Computed values

r²SCAN+rVV10 gives tetragonal GaAg2SbSe4 [I-4] an electron effective mass of 0.55 m_e.